DFT results

C16H24B2P2 (P-1), at 0.5 GPa
functional: HISS
electron effective mass: 2.01 m_e

C10H6O6 (C2/c), at 4.5 GPa
functional: rVV10
electron effective mass: 2.22 m_e

Ag<sub>2</sub>ZnCl<sub>4</sub> (Aem2)
functional: vdW-DF2
electron effective mass: 0.35 m_e

carbon ditelluride (CTe<sub>2</sub>) (P4<sub>2</sub>/mnm)
functional: LDA+SOC
electron effective mass: 0.79 m_e

C18H12P4 (P-1)
functional: rVV10
electron effective mass: 1.11 m_e

CsAuS2 (Cmcm)
functional: DFT-r2SCAN
electron effective mass: 0.73 m_e

C<sub>8</sub>H<sub>12</sub>S<sub>4</sub> (P-1)
functional: r2SCAN+rVV10
remark: doubtful
electron effective mass: 2.55 m_e

GeSc<sub>2</sub>S<sub>4</sub> (C2/m)
functional: DFT-r2SCAN
remark: doubtful
electron effective mass: 0.71 m_e

NaLiZnS<sub>2</sub> (P3m1)
functional: DFT-r2SCAN
electron effective mass: 0.23 m_e

Zn<sub>6</sub>TeS<sub>5</sub> (P31m)
functional: DFT-PBEsol
electron effective mass: 0.16 m_e

scheelite LuNbO4 (I41/a), +1.6% biaxial strain in the (001) plane
functional: DFT-r2SCAN
electron effective mass: 2.27 m_e

BaAgCuSe2 (Cmme)
functional: r2SCAN+D3(BJ)
electron effective mass: 0.48 m_e

Ba<sub>3</sub>SrGe<sub>2</sub>O<sub>6</sub> (P-3m1), +1% biaxial strain parallel to (10-10)
functional: rMS-RPBEl
remark: doubtful
electron effective mass: 1.00 m_e

Pb<sub>3</sub>CdSnTe<sub>5</sub> (R3m), +0.8% biaxial strain parallel to (0001)
functional: DFT-r2SCAN
electron effective mass: 0.13 m_e

C<sub>5</sub>FeO<sub>5</sub> (C2/c), external pressure of 1 GPa
functional: HSE06+D3
remark: doubtful: two programs disagree under rVV10
electron effective mass: 3.21 m_e

RbCaSbCl<sub>6</sub> (P312)
functional: DFT-HSE06
electron effective mass: 1.21 m_e